DFT results

* WScYO6 in P-31c: r²SCAN frequency of the highest polar LO mode 756 1/cm
* SrAu2SiS4 in I222: r²SCAN+rVV10 theoretical minimum direct energy gap 1.79 eV, theoretical band gap in the presence of spin-orbit coupling 1.00 eV